Simulation summary

Task: estimate the ωB97M-V//ωB97X-D3(BJ) result for the gas-phase dissociative ionization e⁻ + (CF3)2CHOH → CF3CH(CF2)OH⁺ + F + 2 e⁻ (parent molecule: hexafluoroisopropanol).
Answer: thermochemical threshold energy at 0 K 13.59 eV

Q: What does DFT (r2SCAN) give for wurtzite-structure Al0.75Sc0.25N with 6.25% cation-site occupancy by silicon and 2.08% charge-compensating metal-site vacancies ((0001)-oriented film at +3% biaxial strain, single Al32Sc12Si3N48 special quasirandom structure) (remark: not checked against measurements)?
A: The longitudinal sound speed along c at open circuit is 8.71 km/s.

Q: What does DFT (r2SCAN) give for the intrinsic SF on (111) in carbon (C) (Fd-3m, No. 227) (3% out-of-plane compression, with work against the resulting constant stress counted in the energy, periodic array with 46 Å spacing) (remark: not checked against measurements)?
A: The calculated band gap without the fault is 4.318 eV.

Task: estimate the DFT (r2SCAN) result for O at an asymmetric GB (Σ75, misorientation angle 52.2°, planes (3 -4 0)/(2 -11 10)) in Mo (bcc) (lowest-energy configuration found, 1.34 solute atoms/nm²).
Answer: shortest O-Mo distance 2.04 Å, mean Bader charge of the O solute atoms -1.22 e and mean Voronoi volume of the O solute atoms 11.6 Å³

Task: estimate the ωB97M-V//ωB97X-D3(BJ) result for the gas-phase dissociation InMe(PH3)⁺ → In(PH3)⁺ + CH3 (remark: not checked against measurements).
Answer: dissociation energy at 0 K 0.64 eV

Task: estimate the DFT (r2SCAN) result for a Zn atom (bonded to 4 O; 2.98 Å from the defect) at an O vacancy holding one H (charge +1; as H on metal; the missing O was bonded to 1 Ga and 2 Zn; nearest metals Ga at 1.9 Å, Zn at 2.1 Å, Zn at 2.2 Å, Zn at 3.0 Å and Ga at 3.0 Å) in low-density amorphous structure of InGaZnO4 at 5.24 grams per cubic centimetre (remark: such values missed their lab check; a learned potential made the glass; includes a lasting rearrangement of the glass).
Answer: quadrupole coupling C_Q of ⁶⁷Zn -14.2 MHz and field-gradient asymmetry η 0.83

Task: estimate the DFT (r2SCAN) result for Si substituting for Mo at the coincidence interface of tetragonal MoSi2(110) with bcc Ta(110) (substituting on the most compressed Mo site, one antisite atom per 1.06 nm², matched at 3:7 surface cells, rotated by 24.7°, Ta strained by 1.4% and -3.1%) (remark: not checked against measurements; an idealized interface, with no sites tried inside the Ta).
Answer: segregation energy from a substitutional site in bulk MoSi2 (negative if bound) -1.43 eV

Task: estimate the PBE0-D3(BJ)/SMD//B3LYP-D4 result for the aqueous oxidation of the Si-Si bond of SiH2(OH)-Si(SiH3)2GeH3 (a cluster model of SiGe) by peracetic acid (with 3 extra water molecules treated explicitly, 1 mol L⁻¹ etchant, oxidation via a multistep mechanism) (remark: this method missed its lab check).
Answer: Gibbs energy of the reactant complex relative to the separated reactants (25 °C) 17.4 kJ/mol, Gibbs energy of the first transition state relative to the separated reactants (Si-O forms and H transfer, 25 °C) 81.4 kJ/mol, Gibbs energy of the intermediate relative to the separated reactants (adduct, 25 °C) 65.0 kJ/mol, Gibbs energy of the second transition state relative to the separated reactants (Si-O forms, Si-Si breaks and O-O breaks, 25 °C) 70.5 kJ/mol and Gibbs energy of the product complex relative to the separated reactants (25 °C) -465.1 kJ/mol

Task: estimate the r²SCAN+rVV10 result for the reaction N-H* + HfCp(NMe2)3 → N-Hf(C5H5)(NMe2)2* + HNMe2 (HfCp(NMe2)3 = (cyclopentadienyl)tris(dimethylamido)hafnium) at a full inhibitor layer of butylamine (bound by BuNH2 → C4H11N*; 1.7 per nm²), less one molecule per cell, on amorphous Si3N4 with 4.3 NH2 and 4.3 NH per nm² (1.16 nm² cell) (remark: not checked against measurements; a spectator ligand has slipped on or left its metal; its edge-sharing tetrahedra may be unusually reactive; one patch of a glass that a learned potential made; the slab has a lower form).
Answer: reaction energy (from the separated reactants to the adsorbed products) -0.91 eV

Task: estimate the optB88-vdW//rev-vdW-DF2 result for a (10-12)-oriented surface of vanadium disilicide (VSi2) (P6222, No. 180) (outer planes as cut: V/VSi/Si/Si2 at depths of 0.0/0.4/0.8/1.2 Å) (remark: not checked against measurements).
Answer: work function 4.31 eV
In experiments on VSi2 (P6222), the work function is 3.2 eV (298 K).

Q: What does LC-ωPBE-D3(BJ)/SMD//B3LYP-D4 give for the aqueous SiH2(OH)-Ge(SiH3)3 + HF reaction (Si–Ge cleavage, SiGe cluster model) (plus 3 explicit H2O, etchant conc. 1 M, proceeding associatively on a path other than the lowest found) (remark: this method missed its lab check; the vibrations don't confirm a saddle; ωB97M-V's barriers for Ge and SiGe are far above those from measured etch rates)?
A: The Gibbs energy barrier at 25 °C (largest rise from the reactants or any minimum reached first) is 65.5 kJ/mol.

Q: What does B2GP-PLYP-D3(BJ)//ωB97X-D3(BJ) give for MoF5(NCO) → MoF5 + NCO (gas phase) (remark: not checked against measurements)?
A: The bond dissociation energy at 0 K is 2.72 eV.